First-principles data

compound  symmetry  method  remark  result
monoclinic Sr2La2Cr3MoO12  C2/m, No. 12  hybrid DFT (HSE06)  -  high-frequency dielectric constant 5.06; RI 2.25; birefringence magnitude 0.057; below-bandgap Fresnel reflectance 0.148; electronic part of the polarisability (α_el) 32.7 Å³ per formula unit
trigonal BaZn2V2O8  P-3, No. 147  hybrid DFT (HSE06)  -  high-frequency dielectric constant 3.05; RI 1.75; birefringence magnitude 0.023; below-bandgap Fresnel reflectance 0.074; electronic part of the polarisability (α_el) 21.1 Å³ per formula unit
monoclinic CaInNbO5  C2/c, No. 15  DFT (r2SCAN)  has imaginary modes  high-frequency dielectric constant 4.13; RI 2.03; birefringence magnitude 0.085; below-bandgap Fresnel reflectance 0.116; electronic part of the polarisability (α_el) 14.7 Å³ per formula unit; frequency of the highest polar LO mode 777 cm⁻¹
LaSeF  P63/mmc  hybrid DFT (HSE06)  -  high-frequency dielectric constant 5.49; RI 2.34; birefringence magnitude 0.085; below-bandgap Fresnel reflectance 0.161; electronic part of the polarisability (α_el) 9.11 Å³ per formula unit